Simulation summary

compound	symmetry	theory	ΔH$_f$ [eV atom⁻¹]	observed
Sr$_3$VO$_5$	P4/ncc, no. 130	r2SCAN	-2.99	-
davemaoite (calcium metasilicate)	Pm$\bar{3}$m, no. 221	PBEsol	-2.96	CaSiO3 (wollastonite, P-1): formation enthalpy -1635.2 kJ/mol (298.15 K)
BAsSe$_3$	P2$_1$/c, no. 14	r2SCAN+rVV10	-0.11	-
Cs$_3$CaMgZnAs$_3$	Aem2, no. 39	HSE06+D3	-0.79	-
La$_6$ThTi$_4$TcSb$_6$O$_{36}$	P321, no. 150	r2SCAN	-2.75	-
Ba$_2$MgPt$_2$Zn	P$\bar{4}$m2, no. 115	r2SCAN	-0.72	-
lanthanum gadolinium oxide (LaGdO$_3$)	Pnma, no. 62	r2SCAN	-3.67	-
BaSc31Se32	P4/mmm	r2SCAN	-1.79	-